According to TPSS, L11 NiCu ((0001) biaxial strain, ε = +2%) has a theoretical band-gap energy of 0.00 eV. According to WC, half-Heusler TiCoSb (F-43m, #216) has a theoretical band-gap energy of 1.08 eV. According to MS2, GaB₂P₃ (P3m1, #156) (remark: doubtful: the gap is so narrow that the bands may be crossed or inverted) has a theoretical band-gap energy of 0.10 eV. According to r2SCAN, HfTiSe2Te2 (P3m1) (-1.5% biaxial strain in the (0001) plane) has a theoretical band-gap energy of 0.00 eV. At the PBE level, KLaTi₂O₆ (P4/mmm, #123) ((100) biaxial strain, ε = +1.5%) shows a theoretical band-gap energy of 1.79 eV. According to PBEsol, α-Sn2P2O7 (P21/c) (-1.5% biaxial strain in the (001) plane) has a theoretical band-gap energy of 3.12 eV. According to GLLB-SC, SnSi₃C₄ (P3m1, #156) ((0001) biaxial strain, ε = +1.5%) has a theoretical band-gap energy of 2.27 eV. At the PW91 level, Nb₃W₃C₅ (Cm, #8) shows a theoretical band-gap energy of 0.00 eV.